| crystal | symmetry | system | theory | remark | formation energy [eV] |
|---|---|---|---|---|---|
| La12Y3In | P4/mmm | neutral V_{La} (site 1 of 5), 32-atom supercell, elemental reference states | r²SCAN | doubtful: the cells may differ in a second way, such as a distortion that only some of them made, so their differences needn't come from the stated change | 1.17 |
| Zr4AlC3 | P63/mmc | neutral V_{C} (site 1 of 2), 48-atom supercell, elemental reference states | HSE | doubtful: it includes the strain energy of another functional's geometry | 1.82 |
| Mg2PdGa8 | P4/mmm | neutral V_{Ga} (site 3 of 3), 33-atom supercell, elemental reference states | HSE | doubtful: it includes the strain energy of another functional's geometry | 0.51 |
| Hf2CrN3 | Immm | neutral H interstitial, 30-atom cell, from the pure elements | r²SCAN | doubtful: it includes the strain energy of another functional's geometry | 1.77 |
| BaZn3Ga | I4mm | neutral V_{Zn} (4-fold site), 25-atom supercell, elemental reference states | GGA-PBEsol | - | 0.60 |
| YNi3Si2 | P63/mmc | neutral V_{Si}, 36-atom supercell, elemental reference states | GGA-PBEsol | - | 2.92 |
| Ca2Pd3Sb2 | C2/m | neutral Sb_{Ca}, 28-atom supercell, elemental reference states | r2SCAN+SOC | doubtful: it includes the strain energy of another functional's geometry | 1.91 |
| LaZnGa3 | P-1 | neutral La_{Zn}, 30-atom supercell, elemental reference states | GGA-PBEsol | - | 0.50 |
| Ta3W5C3N5 | Pm | neutral V_{C} (next to 3 Ta and 2 W), 32-atom supercell, elemental reference states | PET-MAD-S 1.6 (machine-learned potential) | doubtful: it relaxed to a cell whose proportions differ from the given one's by over 8% | 1.69 |
| NaYP2S6 | P-1 | neutral V_{P} (site 1 of 2), 40-atom supercell, elemental reference states | DFT-LDA | doubtful: it includes the strain energy of another functional's geometry | 3.25 |
| NbW2S5Te | - | neutral V_{W} (next to 4 S and 2 Te) in a sheet, 27-atom supercell, elemental reference states | r2SCAN+SOC | doubtful: it includes the strain energy of another functional's geometry | 4.44 |
| MoNi3 | Pm-3n | neutral V_{Ni}, 32-atom cell, Ni-rich growth conditions | PET-OMat-S (machine-learned potential) | - | 1.56 |